Simulation summary

Calculations on SrScB4C4 (P4/m) (-3% uniaxial strain along [110]) with DFT-PBEsol yield a c-axis length of 3.592 Å, a mass per unit volume of 3.697 g/cm^3, a mean NN distance of 1.733 Å, a shortest center-to-vertex distance in the Sc coordination polyhedron of 2.595 Å, a longest center-to-vertex distance in the Sc coordination polyhedron of 2.744 Å and a ⟨ε⊥⟩ of 0.725 %.

Calculations on IrNiSi₂ (Pmn2₁) (under biaxial strain of -3% in the (001) plane) with PET-OMAD-S (machine-learned potential) yield a V/N of 12.8 Å^3/atom.

Calculations on K₂TaNbO₆ (P4/mmm) (uniaxial strain ∥ [100]: +4.5%) with DFT-PBEsol (remark: without LO-TO splitting) yield a maximum zone-center phonon frequency (no LO-TO splitting) of 850 cm^-1.

With PBE+D3(BJ), we obtain for Mg₂SbS₂ (P6₃/mmc) an E_form of -0.60 eV atom⁻¹.

Calculations on ReMoO₆ (P4/mmm) (under biaxial strain of -1% in the (001) plane) with DFT-PBEsol yield a DOS near EF (about ±0.2 eV) of 0.157 states/eV per atom, an E_strained − E_unstrained of 6.115 meV per atom and a mean in-plane stress (negative in compression) of -7.039 GPa.

With DFT-PBE, we obtain for Cu₄OS (P4̄3m) (uniaxial strain ∥ [111]: -1%) a computed bandgap energy of 1.16 eV.

Calculations on SnSi₇Ge₈ (P4̄m2) (at 4 GPa) with DFT-PBEsol yield an a-axis length of 3.905 Å, a c-axis length of 22.07 Å, a mass per unit volume of 4.422 g/cm^3, a mean NN distance of 2.379 Å, a shortest center-to-vertex distance in the Sn coordination polyhedron of 2.540 Å and a longest center-to-vertex distance in the Sn coordination polyhedron of 2.540 Å.

With DFT-PBE, we obtain for TaNb₃O₈ (Pmmm) (under biaxial strain of +2% in the (010) plane) a longest center-to-vertex distance in the O coordination polyhedron of 2.136 Å and a strain perpendicular to the (010) plane of -0.907 %.